Calculated properties

We ran r2SCAN on dilute-limit O incorporation in Sc8Hf6N9 (R-3m) and found that its heat of solution of O on N's site is -7.61 eV, its heat of solution of O on N's site at saturation is -0.60 eV and its change of volume by one atom of O on N's site is -1.8 Å³.
We ran PBEsol on a dilute O solute in CeYN2 (R-3m) and found that its heat of solution of O on N's site is -6.04 eV, its heat of solution of O on N's site at saturation is 0.15 eV and its change of volume by one atom of O on N's site is -1.5 Å³.
We ran r2SCAN on dilute-limit O incorporation in ScHfN (R3m) and found that its heat of solution of O on N's site is -6.99 eV, its heat of solution of O on N's site at saturation is 0.01 eV and its change of volume by one atom of O on N's site is -1.7 Å³.
When dilute-limit O incorporation in Sc4Ti3N5 (P63/mmc) is calculated with r2SCAN, the heat of solution of O on N's site is -7.42 eV, the heat of solution of O on N's site at saturation is -0.41 eV and the change of volume by one atom of O on N's site is -1.6 Å³.